{"compound": "Sr2RhAuAl4", "space_group": "No. 38", "method": "r²SCAN", "colour CIELAB (L*)": 73, "colour CIELAB (a*)": 11, "colour CIELAB (b*)": 5, "colour CIELAB (C*)": 12}
{"compound": "CrPd5Sb", "space_group": "No. 123", "method": "r²SCAN", "nearest neighbours (Pd–Sb) [Å]": 2.64, "nearest neighbours (Cr–Pd) [Å]": 2.78, "nearest neighbours (Pd–Pd) [Å]": 2.78}
{"compound": "Ca2CoSbO6", "space_group": "No. 11", "method": "r²SCAN+U", "electron density of states mass [m_e]": 20, "effective density of conduction states at 300 K [per cm³]": 2.2e+21, "distance to the next conduction band of its spin [eV]": 0.00, "hole mass [m_e]": 2.3, "hole density of states mass [m_e]": 7.5, "effective density of valence states at 300 K [per cm³]": 5.2e+20}
{"compound": "Sc6RuAs2", "space_group": "No. 189", "method": "r²SCAN", "electrons per atom (filled shells, As 4p)": 4.1, "band centre from the Fermi level (filled shells, As 4p) [eV]": -3.63}
{"compound": "V2Fe2Co2GeSi", "space_group": "P-4m2", "method": "r²SCAN", "mean Bader charge (V) [e]": 1.04, "mean Bader charge (Fe) [e]": -0.40, "mean Bader charge (Co) [e]": -0.39, "mean Bader charge (Ge) [e]": -0.35, "mean Bader charge (Si) [e]": -0.16}
{"compound": "VFePd2", "space_group": "No. 123", "method": "r²SCAN", "log moment slope with log volume": 0.77, "hydrostatic bulk modulus [GPa]": 172}
{"compound": "Sr2Al7Si", "space_group": "P-4m2", "method": "r²SCAN", "absorption of a small sphere in water (400 to 700 nm) [μm²/μm³]": 9.2, "absorption of a small sphere in water (700 to 1350 nm) [μm²/μm³]": 4.2}
{"compound": "SrGe2VO7", "space_group": "No. 5", "method": "r²SCAN+U", "formation energy [eV/atom]": -2.33}
{"compound": "WMo3Te2Se6", "space_group": "P-6m2", "method": "r²SCAN+rVV10", "nearest neighbours (Mo–Se) [Å]": 2.54, "nearest neighbours (W–Se) [Å]": 2.54, "nearest neighbours (Mo–Te) [Å]": 2.69}
{"compound": "Ba2PtH6", "space_group": "No. 64", "method": "r²SCAN", "bulk modulus [GPa]": 39}
{"compound": "CsTl2ZnBr5", "space_group": "No. 140", "method": "HSE06", "calculated least direct gap [eV]": 4.01, "calculated band gap with spin-orbit coupling [eV]": 3.68, "calculated least direct gap with spin-orbit coupling [eV]": 3.68}
{"compound": "Y3ZrAs4", "space_group": "No. 65", "method": "r²SCAN", "bulk modulus [GPa]": 92}
{"compound": "Y4Rh3", "space_group": "R-3m", "method": "r²SCAN", "interband ε2 (3 eV)": 8.5, "interband ε2 (5 eV)": 10}
{"compound": "Hf2Cr4Ge3C3", "space_group": "C2/c", "method": "r²SCAN", "formation energy [eV/atom]": -0.33}
{"compound": "Ca2La3Sn3", "space_group": "P63/mcm", "method": "r²SCAN", "electrons per atom (filled shells, Sn 5p)": 3.5, "band centre from the Fermi level (filled shells, Sn 5p) [eV]": -1.45}
{"compound": "HfCoZn", "space_group": "No. 63", "method": "r²SCAN", "colour CIELAB (L*)": 79, "colour CIELAB (a*)": -2, "colour CIELAB (b*)": 2, "colour CIELAB (C*)": 3}
{"compound": "Co3Pt", "space_group": "No. 139", "method": "r²SCAN", "unscreened plasma energy of free electrons [eV]": 6.05, "plasmonic quality −ε1/ε2 at 633 nm": 0.44, "sunlight absorbed by an opaque piece [%]": 29, "daylight through a 10 nm film [%]": 20, "width of hyperbolic range [eV]": 0.00, "mean interband ε2 from 800 to 2500 nm": 48}
{"compound": "AuSe2O5", "space_group": "No. 15", "method": "HSE06", "sizes of the largest moments within atomic spheres (Au) [μB]": 0.49}
{"compound": "DyPt8P2", "space_group": "No. 12", "method": "r²SCAN", "interband ε2 (3 eV)": 12, "interband ε2 (5 eV)": 7.6}
{"compound": "cesium tetrafluoromanganate(II)", "space_group": "No. 139", "method": "HSE06", "sizes of the largest moments within atomic spheres (Mn) [μB]": 4.25}
{"compound": "La2FeIr2", "space_group": "No. 71", "method": "r²SCAN", "volume [Å³/atom]": 21.9}
{"compound": "ordered Sr0.5Ca0.5Zr4P6O24", "space_group": "No. 2", "method": "r²SCAN", "quadrupole coupling size (Ca) [MHz]": 4.53, "highest NQR line (Ca) [MHz]": 0.970}
{"compound": "Y5Os4Si14", "space_group": "No. 14", "method": "r²SCAN", "states at the Fermi level per eV per atom of its element (Y 4d)": 0.44, "states at the Fermi level per eV per atom of its element (Os 5d)": 0.46, "states at the Fermi level per eV per atom of its element (Si 3p)": 0.19}
{"compound": "RbZnScSe3", "space_group": "No. 63", "method": "r²SCAN+rVV10", "electron effective mass [m_e]": 0.98}